compound & symmetry & case & functional & remark & result & experiment \\
\hline
WTaS$_{2}$Se$_{2}$ & P-6m2 & - & GGA-PBE & - & density of states within about 0.2 eV of the Fermi level 0.437 states/eV per atom & - \\
Pb$_{2}$ZrNbO$_{6}$ & P4/mmm & ε$_{biax}$ = +1% in the (001) plane & r²SCAN & - & density of states within about 0.2 eV of the Fermi level 0.455 states/eV per atom; energy relative to the unstrained cell 2.957 meV/atom; mean in-plane stress, positive in tension 3.452 GPa & - \\
CoPt$_{2}$NiSi$_{2}$ & R3m & 20 GPa & r²SCAN & - & density of states within about 0.2 eV of the Fermi level 0.281 states/eV per atom & - \\
W$_{2}$SiGe$_{3}$ & Cm & - & GGA-PBEsol & - & density of states within about 0.2 eV of the Fermi level 0.511 states/eV per atom & - \\
MnP-type platinum monogermanide & Pnma & +2% strain applied along the [010] axis & GGA-PBE & - & density of states within about 0.2 eV of the Fermi level 0.284 states/eV per atom; energy relative to the unstrained cell 2.377 meV/atom; uniaxial stress, positive in tension 2.078 GPa & - \\
Hf$_{2}$TaS$_{3}$Se$_{3}$ & P3m1 & ε$_{biax}$ = -2.4% in the (0001) plane & GGA-PBEsol & - & density of states within about 0.2 eV of the Fermi level 0.297 states/eV per atom & - \\
Hf3MoN2 & Amm2 & +1.2% uniaxial strain along [001] & GGA-PBEsol & - & density of states within about 0.2 eV of the Fermi level 0.509 states/eV per atom; energy relative to the unstrained cell 2.373 meV/atom; uniaxial stress, positive in tension 4.351 GPa & - \\
LiLaBi2 & P4/nmm & - & GGA-PBEsol & doubtful & density of states within about 0.2 eV of the Fermi level 0.313 states/eV per atom & - \\
WReO$_{6}$ & P4/mmm & (001) in-plane biaxial strain of +1.5%, no out-of-plane cell relaxation & r²SCAN & - & density of states within about 0.2 eV of the Fermi level 0.176 states/eV per atom & - \\
CsCl-type lithium auride & - & [001], [110] shear strain component = +2.4% & GGA-PBEsol & - & density of states within about 0.2 eV of the Fermi level 0.243 states/eV per atom; mean Fermi velocity 11.14 10⁵ m/s; energy relative to the unstrained cell 1.323 meV/atom; shear stress 1.210 GPa & - \\
WAl$_{3}$ & I4/mmm & - & revPBE & - & density of states within about 0.2 eV of the Fermi level 0.648 states/eV per atom; mean Fermi velocity 4.019 10⁵ m/s & - \\
diamond-cubic germanium & Fd-3m & - & GGA-PBEsol & - & density of states within about 0.2 eV of the Fermi level 0.018 states/eV per atom; shear modulus (Hill average) 47.49 GPa; Young's modulus (Hill average) 115.7 GPa; elastic constant C11 115.3 GPa; elastic constant C12 45.13 GPa; elastic constant C44 58.19 GPa & shear modulus = 54.8 GPa, Young's modulus = 132 GPa, C11 = 128.8 GPa (300 K), C12 = 48.23 GPa (single crystal, 298 K), C44 = 66.66 GPa (single crystal, 298 K) \\